PET-MAD-S 1.6 (machine-learned potential) predicts that TlCu3Se2 (C2/m) (+1.5% biaxial strain in the (001) plane) has a strain energy Es of 1.519 meV per atom and an avg. in-plane stress (+ = tension) of 0.826 GPa.
PET-MAD-S 1.6 (machine-learned potential) gives Pd5Zn3 (Cmmm) (-3% (010) biaxial strain) a strain energy Es of 18.45 meV per atom and an avg. in-plane stress (+ = tension) of -7.486 GPa.